Br-covered Cu(111) at a coverage of 1.5 Br atoms/nm², starting from the clean surface, reaction 1/2 Br2(g) → Br(surface), 0.66 nm² surface cell / rev-vdW-DF2//r2SCAN+rVV10 (remark: r2SCAN+rVV10 missed its lab check) / avg. reaction energy, zero to current coverage: -1.79 eV
originally bare GaN(10-10) in which 4.1 N per nm² were replaced by 3 Cl apiece, reaction N(surface) + 3/2 Cl2(g) → 3 Cl(surface) + 1/2 N2(g), 0.99 nm² surface cell / r2SCAN+rVV10 (remark: not checked against measurements; a rebuilt layer, which a real surface needn't reach) / avg. reaction energy, zero to current coverage: -5.60 eV
initially bare Al(110), after adsorbing 8.9 N per nm², reaction 1/2 N2(g) → N(surface), 0.90 nm² cell / rev-vdW-DF2//r2SCAN+rVV10 (remark: r2SCAN+rVV10 missed its lab check; a rebuilt layer, which a real surface needn't reach) / avg. reaction energy, zero to current coverage: -1.93 eV / mean energy of reaction for raising the coverage from 6.7 per nm² to this value: -2.38 eV
Cl-adsorbed Si(100) (θ = 1.7 Cl/nm², clean starting surface: p(2×2), buckled dimers), reaction HCl(g) → Cl(surface) + 1/2 H2(g), 1.18 nm² surface cell / HSE06//r2SCAN+rVV10 (remark: r2SCAN+rVV10 missed its lab check on metals) / avg. reaction energy, zero to current coverage: -1.69 eV